PBEsol run on grain-boundary Cl in fcc Ir, S11 (113)[1-10] symmetric tilt boundary, area per solute atom of 0.86 nm² (remark: only its sign in r2SCAN was checked against measurements) finished: free-surface minus interface segregation energy per solute atom (Rice-Wang, negative = embrittling), with the most stable site on either fracture surface = -5.57 eV
RPBE run on Ru segregated to the coincidence interface between Cu(111) and C-terminated 3C-SiC(-1-1-1), solute coverage 1 atom per 0.72 nm², 13:9 coincidence cell, 13.9° rotation, SiC strained -1.4% and -1.4% (remark: the same calculation in r2SCAN missed its lab check; an idealized interface, with no sites tried inside the SiC; includes a transfer of charge that parted faces wouldn't have) finished: Rice-Wang change in work of separation per solute atom, solute on the SiC fracture surface (negative if embrittling) = 0.31 eV
PBEsol run on Al substituting for Co at the coincidence interface of Si-terminated CoSi2(111) with Ta-terminated WC-type TaN(0001), solute coverage 1 atom per 0.86 nm², 7:12 coincidence cell, 10.9° rotation, TaN strained -2.2% and -2.2% (remark: the same calculation in r2SCAN missed its lab check; an idealized interface, with no sites tried inside the TaN; the conductor would break within itself first) finished: Rice-Wang change in work of separation per solute atom, solute on the TaN fracture surface (negative if embrittling) = 0.31 eV
RPBE run on P segregant at the coincidence interface between Ir(111) and β-Si3N4(0001), solute coverage 1 atom per 1.60 nm², 25:3 coincidence cell, 30° rotation, Si3N4 strained 3.2% and 3.2% (remark: the same calculation in r2SCAN missed its lab check; an idealized interface, with no sites tried inside the Si3N4) finished: Rice-Wang change in cleavage work per impurity atom (negative when embrittling), impurity left on the Ir side of the cleaved interface = -1.36 eV